formula; space group; system; method; remark; change in net magnetic moment per vacancy [μB]
PtCa2N2; I4/mmm; neutral Ca monovacancy; r²SCAN; -; 0.35
Pt3Nb5; P6_3/mcm; neutral Nb monovacancy; r²SCAN; -; 0.81
GeAsSe; Pnna; neutral Ge monovacancy; r2SCAN+rVV10; -; 0.00
BiInSe2; C2/m; neutral Bi vacancy; r2SCAN+rVV10; -; 0.00
Bi8K2Se13; C2/m; neutral Se monovacancy; r²SCAN; -; 0.00
Ti4PbCa3O12; Pm; neutral O monovacancy; r²SCAN; -; 0.00
SnHgCuAgTe4; I-4; neutral Te monovacancy; r2SCAN+rVV10; -; 0.00
Li3SrMnN3; R-3; neutral N vacancy; r²SCAN; -; 1
Nb3C2; R-3m; neutral C monovacancy; r²SCAN; -; 0.00
HgMg2Se3; Cmc2_1; neutral Mg monovacancy; r2SCAN+rVV10; -; 0.00
NbHf2C3; P-3m1; neutral C monovacancy; r²SCAN; -; 0.00
RuFeCa2Si2; P-4m2; neutral Fe monovacancy; r2SCAN+rVV10; -; 2.08
GaHo3Se2; Immm; neutral Se monovacancy; r²SCAN; 4f moments left out; 0.00
FeThAsN; P4/nmm; neutral N monovacancy; r²SCAN; -; 0.63
Mn3Li2F8; P-1; neutral Mn monovacancy; r2SCAN+U; -; -3
CsSbTeO6; P312; neutral O monovacancy; HSE; -; 0.00
HfSc5N5; C2/m; neutral N monovacancy; r²SCAN; -; 0.00
delafossite AlCuO2; R-3m; neutral O monovacancy; r²SCAN; -; 0.00
CoNa2P2O7; P-42_1m; neutral O monovacancy; r2SCAN+U; -; 0.00
wurtz-kesterite SnZnLi2Se4; -; neutral Zn monovacancy; r²SCAN; -; 0.00
AlCo2O4; Imma; neutral O monovacancy; r2SCAN+U; -; 0.00
Al2CdGeN4; I-42m; neutral N monovacancy; r²SCAN; unsure; 0.00
Nb5HfC4; C2/m; neutral C monovacancy; r²SCAN; -; 0.00
chalcopyrite AlAgTe2; -; neutral Al monovacancy; r2SCAN+rVV10; -; 1.77